pair of neutral K atoms in vacuum, lowest-energy state found, with respect to the isolated atoms by scalar-relativistic PBE0 (remark: not checked against measurements) => interaction energy (1.8 Å apart) 7.407 eV, interaction energy (2 Å apart) 3.909 eV, interaction energy (2.2 Å apart) 2.115 eV, interaction energy (2.4 Å apart) 1.156 eV, interaction energy (2.6 Å apart) 0.592 eV, interaction energy (2.8 Å apart) 0.220 eV